Calculated properties

When quaternary Heusler MnCoNiSn [F-43m] (ε_biax = +1% in the (001) plane) is calculated with r²SCAN, the density is 8.711 g/cm³, the mean distance to the nearest neighbour is 2.623 Å, the shortest distance from Mn to its first shell of neighbours is 2.623 Å, the longest distance from Mn to its first shell of neighbours is 2.623 Å and the strain normal to the (001) plane is -1.065 %. We ran r²SCAN on CaPtCuSi₂ [I-4m2] and found that its density is 7.043 g/cm³, its mean distance to the nearest neighbour is 2.553 Å, its lattice constant a is 4.113 Å, its lattice constant c is 9.891 Å and its mean distance from the Cu site to its 4 nearest neighbours is 2.421 Å. We ran r²SCAN on ordered PbGe₀.₅Si₀.₅ [I2₁2₁2₁] and found that its density is 7.030 g/cm³, its mean distance to the nearest neighbour is 2.594 Å, its lattice constant a is 6.234 Å, its lattice constant b is 6.239 Å, its lattice constant c is 12.52 Å and its mean distance from Pb to its 4 nearest neighbours is 2.837 Å. We ran r²SCAN on Ca2NH [P-3m1] and found that its density is 2.421 g/cm³, its mean distance to the nearest neighbour is 2.470 Å, its lattice constant a is 3.500 Å, its lattice constant c is 6.153 Å and its mean distance from the Ca site to its 6 nearest neighbours is 2.548 Å. When Na₂MoOF₅ [I4mm] is calculated with HSE, the density is 2.666 g/cm³, the mean distance to the nearest neighbour is 1.989 Å, the lattice constant a is 5.740 Å, the lattice constant c is 9.564 Å and the mean distance from the Na site to its 12 nearest neighbours is 3.034 Å. When TlSb₂O₄Br [P4/mmm] is calculated with HSE, the density is 7.580 g/cm³, the mean distance to the nearest neighbour is 2.334 Å, the lattice constant a is 3.768 Å, the lattice constant c is 9.133 Å and the mean distance from the Tl site to its 8 nearest neighbours is 2.357 Å. When ordered MgTe₀.₇₅Se₀.₂₅ [Pmm2] is calculated with r²SCAN, the density is 3.654 g/cm³, the mean distance to the nearest neighbour is 2.694 Å, the lattice constant a is 4.481 Å, the lattice constant b is 8.984 Å, the lattice constant c is 6.309 Å and the mean distance from Te to its 4 nearest neighbours is 2.788 Å. When WS₃ [Imma] is calculated with r²SCAN, the density is 5.986 g/cm³, the mean distance to the nearest neighbour is 2.320 Å, the lattice constant a is 6.723 Å, the lattice constant b is 8.200 Å, the lattice constant c is 5.637 Å and the mean distance from W to its 6 nearest neighbours is 2.361 Å.